Simulation summary

aqueous-phase Ge–O hydrolysis of GeF3-OSiH3, a cluster mimicking the oxide on SiGe, with H3O⁺ as the acid, microsolvated by 3 extra waters, 1 mol/L etchant, associative route; LC-ωPBE-D3(BJ)/SMD//B3LYP-D4 (remark: this method missed its lab check); largest free energy barrier at 25 °C measured from the reactants or any preceding minimum: 48.9 kJ mol⁻¹; log10 of the reaction rate per bond in 1/s from the Eyring equation at 25 °C with 1 M etchant: 4.2
the aqueous cleavage of the Si-N bond of Si(CH3)(OH)2-NHSiH3 (a cluster model of SiCN) by F⁻ with NH4⁺, 3 further explicit waters, etchant at 1 mol/L, its parts already together, associative path; LC-ωPBE-D3(BJ)/SMD//B3LYP-D4 (remark: this method missed its lab check; ωB97M-V's Si-N barriers are far below those from measured etch rates); largest free energy barrier at 25 °C measured from the reactants or any preceding minimum: 62.9 kJ mol⁻¹; log10 of the per-bond transition state theory rate in s⁻¹ at 25 °C with 1 M preformed etchant complex: 1.8
the aqueous cleavage of the Si-Si bond of Si(OH)3-SiF3 (a cluster model of silicon) by OH⁻, 3 further explicit waters, etchant at 1 mol/L, associative path; ωB97M-V/C-PCM//B3LYP-D4 (remark: this method missed its lab check; a lower path may exist); largest free energy barrier at 25 °C measured from the reactants or any preceding minimum: 78.9 kJ mol⁻¹
the aqueous cleavage of the Ge-Ge bond of GeH-Ge at a corner of a ten-atom cage cut from germanium and capped with H, as on a (111) face (a cluster model of germanium) by water, 3 further explicit waters, in pure water, direct path with no adduct; ωB97M-V/C-PCM//B3LYP-D4 (remark: this method missed its lab check; rough, as its top isn't a saddle; ωB97M-V's barriers for Ge and SiGe are far above those from measured etch rates); largest free energy barrier at 25 °C measured from the reactants or any preceding minimum: 179.5 kJ mol⁻¹; log10 of the Eyring rate constant per bond (s⁻¹) in pure water at 25 °C: -18.7
aqueous cleavage of the Si-C bond of Si(OH)F2-CH2SiH3 (a cluster model of SiC or SiCO) by F⁻ with NH4⁺, 3 additional explicit water molecules, 1 M preassociated etchant, associative pathway; LC-ωPBE-D3(BJ)/SMD//B3LYP-D4 (remark: this method missed its lab check; B3LYP-D4 and ωB97M-V disagree, so the saddle may be misplaced); largest free energy barrier at 25 °C measured from the reactants or any preceding minimum: 142.6 kJ mol⁻¹; log10 of the per-bond transition state theory rate in s⁻¹ at 25 °C with 1 M preformed etchant complex: -12.2
aqueous cleavage of the Si-H bond of Si(OH)3-H by F⁻ with NH4⁺, 3 additional explicit water molecules, 1 M preassociated etchant, associative pathway; ωB97M-V/SMD//B3LYP-D4 (remark: this method missed its lab check); largest free energy barrier at 25 °C measured from the reactants or any preceding minimum: 76.1 kJ mol⁻¹; log10 of the per-bond transition state theory rate in s⁻¹ at 25 °C with 1 M preformed etchant complex: -0.5
Sn-O bond-breaking step in wet etching of a tin-oxo resist by aqueous H3PO4 (cluster model Sn(CH3)(OH)2-OSn(OH)2CH3), 3 extra explicit H2O, [etchant] = 1 M, incoming ligand coordinates to the metal first; ωB97M-V/C-PCM//B3LYP-D4 (remark: this method missed its lab check; a deeper minimum may come first, from which it would be higher; rough, as its top isn't a saddle; the metal has fewer neighbors than in many solids, so may react far more easily than its film; the metal may hold too few waters; ωB97M-V's barriers on metals are below measured ones; forms with a further bridge, which can be much lower, were left out); largest free energy barrier at 25 °C measured from the reactants or any preceding minimum: 20.4 kJ mol⁻¹
the aqueous cleavage of the Si-H bond of Si-H on the dimer of a nine-atom cage cut from Si(100) and capped with H (a cluster model of silicon) by F⁻ with NH4⁺, 3 further explicit waters, etchant at 1 mol/L, its parts already together, associative path; LC-ωPBE-D3(BJ)/SMD//B3LYP-D4 (remark: this method missed its lab check); largest free energy barrier at 25 °C measured from the reactants or any preceding minimum: 126.4 kJ mol⁻¹; log10 of the per-bond transition state theory rate in s⁻¹ at 25 °C with 1 M preformed etchant complex: -9.3